Computed values

r2SCAN+rVV10 predicts that the etch step (*O)3Si(OH) + HF(g) + H2O(g) → (*O)3SiF + H2O(g) + H2O(g) (HF replacing OH, with H2O as the proton's relay) on low quartz SiO2(10-10) with 7.6 vicinal silanols per square nanometre (in-plane cell area of 1.31 nm²) has a slab HOMO energy vs. vacuum before the reaction step of -8.50 eV, a LUMO level of the slab before the etch step (E_vac = 0) of -2.06 eV, an E_HOMO − E_vac of the slab (after the step, any gaseous product desorbed) of -8.35 eV and a vacuum-aligned lowest unoccupied level of the product slab, free of gaseous products of -2.05 eV.